DFT results

We ran LAK on Mn3FeGe4 [R3] (under 6 GPa) and found that its net magnetization is 1.15 μ_B/atom.
We ran GGA-PBE on MgCo2Sn2S2 [C2/m] (biaxially strained by -1.5% in the (001) plane) and found that its net magnetization is 0.10 μ_B/atom.
We ran r²SCAN on Ba2SrMn2O6 [I4/mmm] and found that its net magnetization is 0.73 μ_B/atom.
When TaCrN2 [P3m1] (lattice fixed to that of TaNbN2) is calculated with DFT-LDA, the net magnetization is 0.43 μ_B/atom.
When ZrVS4 [P-6m2] is calculated with vdW-DF (remark: doubtful), the net magnetization is 0.16 μ_B/atom.
We ran HSE on TiGaAl2Sb4 [P-4m2] and found that its net magnetization is 0.12 μ_B/atom.
We ran GGA-PBE on RuFe2Pt [P4/mmm] (biaxially strained by +1% in the (001) plane) and found that its net magnetization is 0.00 μ_B/atom.
When MnFeCo [I4mm] is calculated with GGA-PBEsol (remark: doubtful), the net magnetization is 0.31 μ_B/atom.
When MnPdPt2 [P4mm] (lattice fixed to that of MnPdCo2) is calculated with DFT-LDA, the net magnetization is 0.83 μ_B/atom.
We ran GGA-PBEsol on Ba2NbRuO6 [Fm-3m] and found that its net magnetization is 0.08 μ_B/atom.
When Cu2MnSnTe4 [I-42m] is calculated with GGA-PBEsol, the net magnetization is 0.56 μ_B/atom.
When Cr2SbTe [P-6m2] (biaxially strained by +1.2% in the (0001) plane) is calculated with r2SCAN+rVV10, the net magnetization is 1.76 μ_B/atom.
We ran GGA-PBE on Mn2TlSb2 [Iba2] and found that its net magnetization is 0.00 μ_B/atom.
When WReS3Te [P3m1] is calculated with GGA-PBE, the net magnetization is 0.00 μ_B/atom.
We ran GGA-PBE on TaVSe5 [Pm] (under 4 GPa) and found that its net magnetization is 0.06 μ_B/atom.
When scheelite-type yttrium chromate(V) is calculated with GGA-PBE, the net magnetization is 0.17 μ_B/atom.